PBEsol on HSE06 geometries gives a nearest-neighbor Al_{Hf}–N_{O} pair in monoclinic HfO2 (charge +3, spin 1/2, on the O site with 3 Hf at a mean 2.08 Å, about C1 symmetry, nucleus: Al with 4 O at 1.81 to 1.89 Å and 1 N at 1.92 Å, part of the defect, 1.92 Å from the atom with the most spin) an e²qQ/h of ²⁷Al of 10.9 MHz and a N↑ − N↓ in the atom's Voronoi cell of 0.013 electrons.
PBEsol on HSE06 geometries gives Al_{i} in wurtzite AlN (P6_3mc) (charge +2, spin 1/2, about C3v symmetry, nucleus: Al with 3 N at 1.83 Å and 6 Al at 2.41 Å, part of the defect and with the most spin) (remark: this charge is never the stable one) an e²qQ/h of ²⁷Al of -5.16 MHz and a N↑ − N↓ in the atom's Voronoi cell of 0.342 electrons.
r2SCAN on HSE06 geometries gives Fe on Al's site in α-Al2O3 (R-3c) (charge 0, spin 5/2, about C3 symmetry, nucleus: Al with 6 O at 1.85 to 1.97 Å, 3.56 Å from the atom with the most spin, mean of 3 alike) an e²qQ/h of ²⁷Al of 2.08 MHz and a N↑ − N↓ in the atom's Voronoi cell of 0.003 electrons.
PBEsol on HSE06 geometries predicts that a nearest-neighbor Al_{Zn}–N_{O} pair in InGaZnO4 (P2/m) (Ga and Zn ordered in rows, charge +1, spin 1/2, on the O site with 2 Ga and 2 Zn at a mean 2.03 Å, about Cs symmetry, nucleus: Al with 4 O at 1.79 to 2.22 Å and 1 N at 1.91 Å, part of the defect, 1.91 Å from the atom with the most spin) has an e²qQ/h of ²⁷Al of 6.05 MHz and a N↑ − N↓ in the atom's Voronoi cell of -0.004 electrons.
DD-PBE0 on HSE06 geometries gives a nearest-neighbor Al_{Si}–B_{Si} pair in α-quartz SiO2 (charge -1, spin 1/2, about C1 symmetry, nucleus: Al with 4 O at 1.70 to 1.84 Å, part of the defect, 1.84 Å from the atom with the most spin) (remark: HSE06, which gave the structure, may spread the hole too far) an e²qQ/h of ²⁷Al of 9.70 MHz and a N↑ − N↓ in the atom's Voronoi cell of -0.003 electrons.
PBEsol on HSE06 geometries predicts that a nearest-neighbor Al_{Ga}–O_{i} pair in β-Ga2O3 (C2/m) (charge -1, spin 1/2, on the Ga site with 6 O at a mean 2.00 Å, about C1 symmetry, nucleus: Al with 6 O at 1.81 to 2.02 Å, part of the defect, 3.47 Å from the atom with the most spin) (remark: this charge is never the stable one) has an e²qQ/h of ²⁷Al of -6.05 MHz and a N↑ − N↓ in the atom's Voronoi cell of 0.002 electrons.
r2SCAN on HSE06 geometries gives a nearest-neighbor Al_{Ga}–N_{i} pair in hexagonal GaN (charge 0, spin 1/2, about C1 symmetry, nucleus: Al with 5 N at 1.85 to 2.15 Å, part of the defect, 1.85 Å from the atom with the most spin) an e²qQ/h of ²⁷Al of 9.32 MHz and a N↑ − N↓ in the atom's Voronoi cell of 0.006 electrons.
HSE06 predicts that a nearest-neighbor Al_{Sn}–V_{O} pair in rutile SnO2 (charge +2, spin 1/2, about Cs symmetry, nucleus: Al with 5 O at 1.79 to 2.03 Å, part of the defect, 2.03 Å from the atom with the most spin) has an e²qQ/h of ²⁷Al of 9.66 MHz, an EFG asymmetry (Vxx − Vyy)/Vzz of 0.55, a N↑ − N↓ in the atom's Voronoi cell of -0.010 electrons, a s contribution to the site's PAW-sphere spin magnetisation of -0.002 electrons, a p-orbital spin population in the atom's PAW sphere of -0.004 electrons and a d-orbital spin population in the atom's PAW sphere of -0.002 electrons.